Calculated properties

InSeS [P21/c] | r2SCAN+rVV10 and r2SCAN | Fröhlich polaron constant α of conduction electrons: 0.912 | polaronic binding energy of a conduction electron: 26 meV | electron polaron mass: 0.58 m₀ | Fröhlich electron-phonon coupling parameter for holes: 1.54 | hole polaron stabilization energy: 46 meV | polaron-renormalized hole effective mass: 1.5 m₀
Co2PtS4 [Fd-3m, no. 227], at 300 K | r2SCAN | median MFP of heat-carrying phonons: 86 nm | median vg (heat carriers): 2.4 km/s | median τ of heat-carrying phonons: 29 ps
BF3Fe3O3 [P6_3/m, no. 176], at 600 K | r2SCAN+U | lattice thermal conductivity (κl) along [100]: 2.0 W/(m K) | κ_lat (b axis): 2.0 W/(m K) | κL along c: 3.4 W/(m K)
InSiTe3 [P-31m, no. 162] | r2SCAN+rVV10 | pressure coefficient of the highest-frequency mode: 5.9 cm-1/GPa | Grüneisen parameter γi of the highest-wavenumber mode: 0.28 | lowest mode gamma of vibrations at 50 cm-1 or higher: -0.3 | bulk modulus: 23 GPa